LiSr2Pd4As3 (P-4m2) was studied in r2SCAN, where its maximum ρλ over the transport axes equals 36.4 ×10⁻¹⁶ Ω m².
FeO24P6Sb3 (R3) was studied in r2SCAN+U, where its magnetization equals 0.13 T.
Within r2SCAN, double perovskite La2LiO6Sb is found to have a B_0 of 98 GPa.
TiTaNi6 (P-6m2) was studied in r2SCAN, where its bare conduction-electron plasma energy E_p equals 3.04 eV, its minimum principal-axis bare plasma energy ħω_p,min equals 2.45 eV, its energy of the lowest plasmon mode equals 15.72 eV, its absorptance averaged over the solar spectrum in the opaque limit equals 39 %, its daylight transmittance of a 10 nm film equals 9 % and its hyperbolic spectral bandwidth Δ(ħω) equals 0.16 eV.